r2SCAN+rVV10 run on short-circuited TiN(111)/Hf₀.₅Zr₀.₅O₂(001)/TiN(111) capacitor with a polar Pca2_1 film and Ti-terminated electrodes, 8 cation planes thick, ordered alloy, rock-salt TiN strained to fit the film, abrupt single-domain model, polarization counted from cubic fluorite, with 1/2 O removed and 1/2 F added for each outermost cation at its top interface, polarized away from the top interface, at the interface that the polarization points away from (remark: not checked against measurements; the film became distorted at an interface) finished: areal density of contacts from the film's Hf to the electrode's Ti = 13.9 per nm², shortest length of contacts from the film's Hf to the electrode's Ti = 2.96 Å, mean length of contacts from the film's Hf to the electrode's Ti = 3.47 Å, areal density of contacts from the film's Zr to the electrode's Ti = 11.4 per nm², shortest length of contacts from the film's Zr to the electrode's Ti = 2.98 Å, mean length of contacts from the film's Zr to the electrode's Ti = 3.42 Å